First-principles data

formula & symmetry & case & method & result \\
\hline
MgAu₄In & Cmmm, No. 65 & - & DFT-r2SCAN & rigidity modulus 18 GPa; elastic modulus (E) 52 GPa \\
NiGe(BO₃)₂ & R-3, No. 148 & (10-14) face & r2SCAN+U & ionization potential (IP) 7.39 eV \\
apatite-type Ca₅(AsO₄)₃F & - & - & r2SCAN, averaged at 300 K, over all directions & mean hole effective mass mh* 23.98 m_0 \\
Hf2Pt & I4/mmm & - & G0W0@r2SCAN & inelastic lifetime τ of 2 eV electrons in the G0W0 approximation 9.2 fs; mean free path for inelastic scattering of 2 eV electrons at the G0W0 level 3.3 nm; mean free path for inelastic scattering of 5 eV electrons at the G0W0 level 0.8 nm; G0W0 hole lifetime at 2 eV 3.2 fs; hole IMFP at 2 eV (G0W0) 1.4 nm \\
Mg₂ZnTe₃ & Cc, No. 9 & - & evGW0 & calculated E_gap 3.62 eV \\
MnNiAs & Pnma, No. 62 & - & DFT-r2SCAN & formation energy -0.40 eV/atom \\
BaSiN₂ & Cmce, No. 64 & - & DFT-r2SCAN & calculated density 5.27 g/cm³; E_hull (compound itself excluded from the hull) -133 meV atom⁻¹; atomization energy per atom 5.44 eV/atom \\
rock-salt ScSb & Fm-3m, No. 225 & - & the bands' velocities (r2SCAN, with PBEsol's spin-orbit correction) & unscreened plasma frequency ωp from the r²SCAN functional 2.58 eV \\
WRu₄Ga₃ & R-3m, No. 166 & - & DFT-r2SCAN & formation energy -0.34 eV/atom \\
KFe2As2 & I4/mmm & - & DFT-r2SCAN & calculated density 4.62 g/cm³; E_hull (compound itself excluded from the hull) -79 meV atom⁻¹; atomization energy per atom 3.58 eV/atom \\
La₄Ge₂Bi & I-42d, No. 122 & - & r2SCAN, from the optical spectrum & plasma frequency of the Drude term 1.46 eV \\
Zr₃Rh₃In & Cmcm, No. 63 & - & linear response in r2SCAN & electron-phonon coupling constant 0.46 \\
Th₂Sb₃Se & P4mm, No. 99 & - & DFT-r2SCAN & mean atomic volume 28.5 Å³ per atom \\
Sc₂SiSe & R-3m, No. 166 & - & DFT-HSE06 & calculated E_gap 0.00 eV \\
GaSn₂Bi & R3m, No. 160 & - & DFT-r2SCAN & calculated density 6.33 g/cm³; E_hull (compound itself excluded from the hull) 18 meV atom⁻¹; atomization energy per atom 2.91 eV/atom; electronic DOS g(EF) 0.05 per eV per atom \\
Y₅Ti₃N₈ & R-3m, No. 166 & - & phonons alone in PBEsol, at 300 K & electron λ_mfp(300 K) 4.9 nm \\